First-principles data

## ordered RuGe<sub>0.5</sub>Si<sub>0.5</sub> in Pmn2<sub>1</sub>, No. 31, at the lattice parameters of Ni<sub>2</sub>GeSi
PBEsol results
average nearest-neighbor distance ⟨d<sub>NN</sub>⟩: 2.356 Å
Ru-site bond length averaged over the 10 nearest neighbours: 2.514 Å

## ordered Mg<sub>0.75</sub>Zn<sub>0.25</sub>O in Cmmm, No. 65, -2.4% [010] uniaxial strain, lateral dimensions fixed
PBE results
average nearest-neighbor distance ⟨d<sub>NN</sub>⟩: 2.079 Å
smallest first-neighbour distance of zinc: 2.101 Å
maximum first-shell bond length around zinc: 2.169 Å

## CsKH2 in R-3m, on the lattice of CsRbH2
PBEsol results
average nearest-neighbor distance ⟨d<sub>NN</sub>⟩: 2.999 Å
K-site bond length averaged over the 6 nearest neighbours: 2.950 Å

## Zr3Cl4F2, sheet, -1.5% uniaxial strain in its plane, at right angles to a shortest lattice vector
PBEsol results
average nearest-neighbor distance ⟨d<sub>NN</sub>⟩: 2.383 Å
height difference Δz between the highest and lowest atoms: 3.580 Å
smallest first-neighbour distance of chlorine: 2.568 Å
maximum first-shell bond length around chlorine: 2.587 Å
in-plane strain perpendicular to the loading direction: 0.306 %

## SnSi<sub>2</sub>O<sub>6</sub> in C2, No. 5, at the lattice parameters of GeSi<sub>2</sub>O<sub>6</sub>
PBEsol results
average nearest-neighbor distance ⟨d<sub>NN</sub>⟩: 1.659 Å
Sn-site bond length averaged over the 4 nearest neighbours: 1.933 Å

## MoNi in P4/mmm, +1.6% biaxial strain in the (001) plane, other dimensions held
r2SCAN results
average nearest-neighbor distance ⟨d<sub>NN</sub>⟩: 2.662 Å
smallest first-neighbour distance of nickel: 2.662 Å
maximum first-shell bond length around nickel: 2.665 Å

## Ba<sub>3</sub>Ti<sub>2</sub>SnO<sub>9</sub> in Amm2, No. 38, +2.4% [001] uniaxial strain, lateral dimensions fixed
PBE results
average nearest-neighbor distance ⟨d<sub>NN</sub>⟩: 2.143 Å
smallest first-neighbour distance of titanium: 1.882 Å
maximum first-shell bond length around titanium: 2.276 Å

## MnP-type NiSi in Pnma, +1.6% biaxial strain in the (001) plane, other dimensions held
PBEsol results
average nearest-neighbor distance ⟨d<sub>NN</sub>⟩: 2.283 Å
smallest first-neighbour distance of silicon: 2.283 Å
maximum first-shell bond length around silicon: 2.709 Å